C12H10Dy2O16(1-10) surface [P-1], HO-terminated, with H and H beneath, from the bulk band edges by r²SCAN+rVV10 (remark: 4f levels left out) -> E_vac − E_CBM 3.8 eV
Sc2S3 [C2/m], (010) surface, ending in ScS2 over Sc2S2, from the bulk band edges by hybrid DFT (HSE06) -> E_vac − E_CBM 4.0 eV
Sr2Cu2CoO2Se2 [I4/mmm], (101) surface, ending in Se over Cu, from the bulk band edges by DFT (r2SCAN) -> E_vac − E_CBM 2.9 eV
Sn6SiO8(110) surface [F-43m], terminated by 2 Sn, with O beneath, from the bulk band edges by DFT (r2SCAN) -> E_vac − E_CBM 3.3 eV
LiLa2SbO6(10-1) surface [P2_1/c], O-terminated, with O beneath, from the bulk band edges by hybrid DFT (HSE06) -> E_vac − E_CBM 1.1 eV
Rb2PdSe2(010) surface [Immm], Se-terminated, with Rb2Pd beneath, from the bulk band edges by hybrid DFT (HSE06) -> E_vac − E_CBM 3.6 eV
luzonite-type In3GaAs4(210) surface [P-43m], terminated by a half-occupied layer of InGa, with As beneath, from the bulk band edges by r²SCAN+rVV10 -> E_vac − E_CBM 4.6 eV
Ca2MnHfO6 [P21/c], (001) surface, ending in Ca2O2 over 2 O, from the bulk band edges by hybrid DFT (HSE06) -> E_vac − E_CBM 1.7 eV